{"compound": "ordered W₀.₅Mo₀.₅N₂", "space_group": "P6₃/mmc, no. 194", "method": "r²SCAN", "net spin moment [Bohr magnetons per atom]": 0.00}
{"compound": "Hf₂O₅Sn", "space_group": "P2₁/c, no. 14", "method": "r²SCAN+rVV10", "mass per unit volume [g/cm³]": 8.97, "E_compound − E_competing phases [meV/atom]": 20, "cohesive energy per atom [eV per atom]": 7.13}